{"formula": "C6H10O3", "sg": "P32, trigonal", "case": "at 2 GPa", "xc": "DD-r2SCANH", "computed smallest valence-to-conduction band gap at the same k-point [eV]": 8.611}
{"formula": "ScInO3 (scandium indium oxide)", "sg": "Pmn21, orthorhombic", "xc": "GW (G₀W₀@r2SCAN)", "computed smallest valence-to-conduction band gap at the same k-point [eV]": 3.979}